DFT results

Formula & Symmetry & System & Functional & Result \\
\hline
cubic perovskite BaNbO3 & - & - & r²SCAN & density of states within about 0.2 eV of the Fermi level 0.250 states/eV per atom; shear modulus (Hill average) 97.42 GPa; Young's modulus (Hill average) 248.7 GPa; elastic constant C11 341.1 GPa; elastic constant C12 107.4 GPa; elastic constant C44 86.26 GPa \\
Sc3Ir2Ag & P4/mmm & - & AM05 & theoretical band gap 0.0 eV \\
ordered HgS0.4Se0.6 & I-4m2, #119 & - & Stillinger-Weber (force field) & bulk modulus 58 GPa \\
GeNi2SiTi2 & R3m, #160 & constrained to the Ti2Pt2GeSi lattice & HSE06 & lowest optical phonon at the zone centre (negative if imaginary) 78.34 cm⁻¹ \\
CrP2 & P-6m2, #187 & - & PBEsol & bulk modulus 149 GPa \\
BaPt2ScZn & I-4m2, #119 & - & r²SCAN & density 9.507 g/cm³; mean distance to the nearest neighbour 2.815 Å; lattice constant a 4.307 Å; lattice constant c 12.01 Å; mean distance from the Ba site to its 16 nearest neighbours 3.525 Å \\
CaAg2Te2 & P-3m1 & - & PET-OMAD-S (machine-learned potential) & bulk modulus 48 GPa \\
GaAlN2 & Pmmn & - & r²SCAN & theoretical band gap 2.8 eV \\